Calculated properties

Within RPBE, interstitial Cl next to a vacancy of Ca in CaSi2 (R-3m) (remark: not checked against measurements) is found to have a formation energy relative to that of Cl's most stable site (extreme Ca-rich limit, where a native defect costs no energy) of 2.23 eV, a formation energy relative to that of Cl's most stable site (extreme Si-rich limit, where a native defect costs no energy) of 0.00 eV and a formation energy relative to that of Cl's most stable site (chemical potentials midway between their two extremes) of 0.54 eV.